- Ba₂TiNbO₆ in P4/mmm, no. 123: rVV10 density of states within about 0.2 eV of the Fermi level 0.216 states/eV per atom
- Ta₂W₂TiC₅ in I4/mmm, no. 139: r2SCAN density of states within about 0.2 eV of the Fermi level 0.364 states/eV per atom
- Ni₃In₃Sn₂ in Pm, no. 6: PBEsol density of states within about 0.2 eV of the Fermi level 0.429 states/eV per atom
- PtPd₂ in I4/mmm, no. 139, lattice fixed to that of PtNi₂: PBEsol density of states within about 0.2 eV of the Fermi level 1.443 states/eV per atom, mean Fermi velocity 4.038 10⁵ m/s
- BaPbZrNbO6 in P4mm: LDA density of states within about 0.2 eV of the Fermi level 0.250 states/eV per atom
- Mg₃Sb₂As₂P₂ in Cmm2, no. 35: vdW-DF-cx density of states within about 0.2 eV of the Fermi level 0.233 states/eV per atom
- RhNiCuAl₃ in P4mm, no. 99: WC density of states within about 0.2 eV of the Fermi level 0.309 states/eV per atom
- PtSeTe in P3m1, no. 156: LDA (VWN) density of states within about 0.2 eV of the Fermi level 0.345 states/eV per atom
- InTlBi₂ in P3m1, no. 156: PBEsol (remark: doubtful) density of states within about 0.2 eV of the Fermi level 0.123 states/eV per atom
- RuCu₂Al₆ in I4/mmm, no. 139, pressurized to 4.5 GPa: vdW-DF-cx density of states within about 0.2 eV of the Fermi level 0.422 states/eV per atom
- Hf₂Si₂PI in P4mm, no. 99, uniaxially strained by +1% along [001]: AM05 (remark: doubtful) density of states within about 0.2 eV of the Fermi level 0.187 states/eV per atom
- Zr₂TiPtSi₄ in Pm, no. 6, +2% equibiaxial strain in (001): SCAN density of states within about 0.2 eV of the Fermi level 0.458 states/eV per atom